Simulation summary

formula; symmetry; method; result
tetragonal Ni7GeSb2; I4/mmm; r2SCAN meta-GGA; "mean Bader charge (Ni) -0.09 e; mean Bader charge (Ge) 0.19 e; mean Bader charge (Sb) 0.23 e"
monoclinic AgAuSe; P21; r2SCAN+rVV10; "mean Bader charge (Ag) 0.32 e; mean Bader charge (Au) -0.02 e; mean Bader charge (Se) -0.30 e"
orthorhombic Ca2MgIr2Al; Ibam; r2SCAN meta-GGA; "mean Bader charge (Ca) 1.33 e; mean Bader charge (Mg) 1.52 e; mean Bader charge (Ir) -3.03 e; mean Bader charge (Al) 1.88 e"
Sc4InGeC2; P-6m2; r2SCAN meta-GGA; "mean Bader charge (Sc) 1.66 e; mean Bader charge (In) -1.03 e; mean Bader charge (Ge) -1.16 e; mean Bader charge (C) -2.22 e"